CuGaSiTi in #129
functional: r2SCAN
states at the Fermi level per eV per atom of its element (Ti 3d): 1.28
states at the Fermi level per eV per atom of its element (Cu 3d): 0.14
states at the Fermi level per eV per atom of its element (Ga 4s): 0.032
states at the Fermi level per eV per atom of its element (Ga 4p): 0.27
states at the Fermi level per eV per atom of its element (Si 3p): 0.15